Simulation summary

Fe4HfAs2(110) slab in No. 136 by DFT (r2SCAN) => E_surf 1.26 J m-2
GeSe2O6(101) slab in No. 14 by DFT (r2SCAN) => E_surf 0.72 J m-2
CuCo4Sm(10-10) slab in No. 187 by DFT (r2SCAN) => E_surf 1.64 J m-2
Fe4Pt in I4/mmm, (102) surface by DFT (r2SCAN) => E_surf 2.24 J m-2
SiO2 in C2/m, (110) surface by DFT (r2SCAN) (remark: may be polar) => E_surf 1.29 J m-2; vs observed: SiO2 (phase not stated): mean surface energy = 0.3 J/m²
FeSm2Ge4(115) slab in No. 38 by DFT (PBEsol) => E_surf 1.24 J m-2
Rh7Mg4As6(100) slab in No. 229 by DFT (r2SCAN) => E_surf 1.42 J m-2
Th3AsN3 in R-3, (11-26) surface by DFT (r2SCAN) => E_surf 1.01 J m-2
Ga2TaHf3(131) slab in No. 42 by DFT (r2SCAN) => E_surf 2.13 J m-2
Ti6Co3Li3O16(100) slab in No. 4 by DFT (r2SCAN) => E_surf 0.97 J m-2
potassium triselenide(001) slab in No. 36 by DFT (r2SCAN) => E_surf 0.19 J m-2
cubic lead zirconate(211) slab by DFT (r2SCAN) (remark: perhaps lowered by a distortion) => E_surf 0.91 J m-2
Ga3OsY2(21-30) slab in No. 194 by DFT (r2SCAN) => E_surf 1.44 J m-2
CrFeTeO6(101) slab in No. 102 by r2SCAN+U => E_surf 1.49 J m-2
CaAg2Cd9 in I41/amd, (321) surface by DFT (r2SCAN) => E_surf 0.75 J m-2
Ga2RuHf6(20-21) slab in No. 189 by DFT (r2SCAN) => E_surf 1.99 J m-2
Y2Si3O3N4(001) slab in No. 113 by DFT (r2SCAN) (remark: may be polar) => E_surf 3.15 J m-2
As16S17(210) slab in No. 3 by r2SCAN+rVV10 => E_surf 0.16 J m-2
MgCr2O4 in Fd-3m, (331) surface by DFT (PBEsol) => E_surf 1.88 J m-2
Na2AgF4 in P21/c, (11-2) surface by DFT (r2SCAN) => E_surf 0.38 J m-2
Fe2MgCu3O8(11-23) slab in No. 166 by DFT (r2SCAN) => E_surf 1.31 J m-2
Hf2Fe3Si in P63/mmc, (21-30) surface by r2SCAN+rVV10 => E_surf 2.96 J m-2
Bi8Se3(01-15) slab in No. 166 by r2SCAN+rVV10 => E_surf 0.49 J m-2
SrAg2SiS4 in I222, (100) surface by r2SCAN+rVV10 => E_surf 0.50 J m-2
Ca2As3 in P2/c, (001) surface by DFT (r2SCAN) (remark: perhaps lowered by a distortion) => E_surf 0.62 J m-2
PbNi6Y12(111) slab in No. 204, ISPIN = 1 by DFT (PBEsol) => E_surf 1.20 J m-2
tetragonal zircon bismuth vanadate(301) slab in No. 141 by DFT (r2SCAN) => E_surf 0.45 J m-2
C15b Ni4MgCa(210) slab by DFT (r2SCAN) => E_surf 1.58 J m-2
half-Heusler RhZrSb(100) slab by DFT (r2SCAN) => E_surf 1.78 J m-2
Na2RbP(010) slab in No. 59 by r2SCAN+rVV10 => E_surf 0.38 J m-2
C4S2F12(011) slab in No. 14 by r2SCAN+D4 => E_surf 0.08 J m-2
antiperovskite InSc3N(210) slab in No. 221 by DFT (r2SCAN) => E_surf 1.85 J m-2